Simulation summary

r2SCAN+rVV10 predicts that a neutral Ge atom on Al's site in bare AlN(10-10) surface (surface supercell of 1.23 nm²) has an average length of the bonds to the host lattice formed by germanium in the topmost atomic plane of 1.90 Å, a ⟨d(Ge–host)⟩ for Ge in atomic layer 2 of 1.86 Å, a mean distance from Ge in the third atomic layer to its bonded host neighbours of 1.87 Å, a mean length of the Ge atom's bonds to the host (in the fourth atomic layer) of 1.87 Å and an average Ge–host bond length for Ge in the sixth atomic layer of 1.87 Å. r2SCAN+rVV10 predicts that a neutral Ge atom on Si's site in Si(110):Cl (surface supercell of 1.25 nm²) (remark: includes the strain of a crowded layer) has an average length of the bonds to the host lattice formed by germanium in the topmost atomic plane of 2.37 Å, a ⟨d(Ge–host)⟩ for Ge in atomic layer 2 of 2.38 Å, a mean distance from Ge in the third atomic layer to its bonded host neighbours of 2.38 Å, a mean length of the Ge atom's bonds to the host (in the fourth atomic layer) of 2.39 Å and an average Ge–host bond length for Ge in the sixth atomic layer of 2.39 Å. r2SCAN+rVV10 predicts that the reaction Ge (adatom) + As (top layer) → Ge (top layer) + As (adatom) (incorporation of an adatom) on clean 2×1 Si(001) with all top-layer sites occupied by arsenic (surface supercell of 2.36 nm²) (remark: includes a rearrangement of the surface) has an average Ge–host bond length for Ge in the top layer of 2.45 Å. r2SCAN+rVV10 gives the reaction Ge (adatom) + Ga (top layer) → Ge (top layer) + Ga (adatom) (incorporation of an adatom) on bare GaN(11-20) surface (surface supercell of 1.14 nm²) a bond length averaged over the Ge adatom's bonds to the host lattice of 2.43 Å and an average Ge–host bond length for Ge in the top layer of 2.10 Å.